First-principles data

GGA-PBEsol gives a neutral C vacancy (V_{C}) (site 3 of 3) in NbSi4C5 in I-4m2 (50-atom supercell, elemental reference states) a formation enthalpy of 0.25 eV.

MACE-MPA-0 (machine-learned potential) gives a neutral Sc-on-Rh antisite defect (Sc_{Rh}) (14-fold site) in Sc3Rh4Cu in R-3m (32-atom supercell, elemental reference states) a formation enthalpy of 1.81 eV.

GGA-PBEsol gives a neutral Au-on-Ti antisite in TiNbAu in P4/nmm (24-atom cell, from the pure elements) a formation enthalpy of 0.88 eV.

r²SCAN predicts that a neutral N vacancy (V_{N}) (site 2 of 3) in Ga4N3As in Pmn21 (32-atom supercell, elemental reference states) has a formation enthalpy of 3.16 eV.

GGA-PBEsol gives a neutral vanadium-on-Ta antisite defect in TaVSi in P-62m (27-atom supercell, elemental reference states) a formation enthalpy of 0.51 eV.

PET-MAD-S 1.6+D3(BJ) (machine-learned potential) gives a neutral Nb-on-W antisite defect (Nb_{W}) in LiNbWO6 in P-421m (36-atom supercell, elemental reference states) a formation enthalpy of 0.39 eV.

GGA-PBEsol predicts that a neutral H interstitial in Ti4MoSi3 in Cmmm (32-atom cell, from the pure elements) has a formation enthalpy of -0.49 eV.

r2SCAN+SOC predicts that a neutral Ag vacancy (V_{Ag}) (site 2 of 5) in Ag12Ga3Sn in P4/mmm (32-atom supercell, elemental reference states) (remark: doubtful: it includes the strain energy of another functional's geometry) has a formation enthalpy of 0.50 eV.

PET-OMat-S (machine-learned potential) predicts that a neutral C vacancy (next to 3 Si) in Sn2Si4C3Ge3 in P1 (24-atom cell, from the pure elements) has a formation enthalpy of -1.12 eV.

WC gives a neutral Te vacancy (V_{Te}) (site 1 of 3) in ordered CdS0.25Te0.75 in R3m (32-atom supercell, elemental reference states) (remark: doubtful: it includes the strain energy of another functional's geometry) a formation enthalpy of 2.95 eV.

DFT-LDA predicts that a neutral Cu vacancy (V_{Cu}) (site 2 of 2) in ordered Cu3In0.5Ga0.5 in P-6m2 (24-atom supercell, elemental reference states) (remark: doubtful: it includes the strain energy of another functional's geometry) has a formation enthalpy of 0.79 eV.

MACE-MPA-0+D3(BJ) (machine-learned potential) predicts that a neutral Se vacancy (V_{Se}) (site 7 of 7) in ordered In0.5Ga0.5Se0.875Te0.125 in P1 (32-atom supercell, elemental reference states) has a formation enthalpy of 2.50 eV.